Simulation summary

the aqueous cleavage of the Ti-O bond of Ti(OH)3-OSi(OH)3 (a cluster model of a silicate of Ti) by water, 3 further explicit waters, in pure water, hydrolysis by PBE0-D3(BJ)/SMD//B3LYP-D4 (remark: this method missed its lab check; the change with temperature is unreliable; the metal has fewer neighbors than in many solids, so may react far more easily than its film; the metal may hold too few waters; ωB97M-V's barriers on metals are below measured ones; forms with a further bridge, which can be much lower, were left out) -> log10 of the Eyring rate per bond in s⁻¹ (80 °C, in pure water) 7.3, log10 of the Eyring rate per bond in s⁻¹ (160 °C, in pure water) 6.5
wurtzite BeO, point defect In(Be), -1 charge state, excluding phonon scattering by free carriers, isotropic average by r2SCAN + T-matrix and Boltzmann transport (remark: this method missed its lab check on dopants that give free carriers; the defect's scattering is probably a little low) -> threshold defect concentration (lowering the lattice thermal conductivity at 300 K by 10%) 2.8e+18 cm⁻³, threshold defect concentration (lowering the lattice thermal conductivity at 300 K by 50%) 3.4e+19 cm⁻³